ωB97M-V//ωB97X-D3(BJ) predicts that gaseous MnO2 (name: manganese dioxide) (remark: spin-contaminated) has an O 2p contribution to the orbital from which the electron is removed in vertical ionisation of 35 %, a Mn 3d contribution to the orbital from which the electron is removed in vertical ionisation of 33 %, a Mn 4s contribution to the orbital from which the electron is removed in vertical ionisation of 27 %, a proportion of the orbital losing an electron on vertical ionization that is not described by the free atoms' occupied shells of 4 % and a root-mean-square (RMS) radius of the orbital from which the electron is removed in vertical ionization of 1.4 Å. ωB97M-V//ωB97X-D3(BJ) predicts that gaseous SnCl3(OEt) (name: trichloro(ethoxo)tin) has an O 2p contribution to the orbital from which the electron is removed in vertical ionisation of 70 %, a C 2p contribution to the orbital from which the electron is removed in vertical ionisation of 13 %, a H 1s contribution to the orbital from which the electron is removed in vertical ionisation of 9 %, a Cl 3p contribution to the orbital from which the electron is removed in vertical ionisation of 4 % and a root-mean-square (RMS) radius of the orbital from which the electron is removed in vertical ionization of 1.5 Å. ωB97M-V//ωB97X-D3(BJ) predicts that gaseous PO(OH) (name: hydroxooxophosphorus) has an O 2p contribution to the orbital from which the electron is removed in vertical ionisation of 64 %, a P 3s contribution to the orbital from which the electron is removed in vertical ionisation of 17 %, a P 3p contribution to the orbital from which the electron is removed in vertical ionisation of 12 % and a root-mean-square (RMS) radius of the orbital from which the electron is removed in vertical ionization of 1.5 Å. ωB97M-V//ωB97X-D3(BJ) gives gaseous Mn(OAc)2 (name: bis(acetato)manganese) an O 2p contribution to the orbital from which the electron is removed in vertical ionisation of 63 %, a Mn 3d contribution to the orbital from which the electron is removed in vertical ionisation of 32 % and a root-mean-square (RMS) radius of the orbital from which the electron is removed in vertical ionization of 1.6 Å.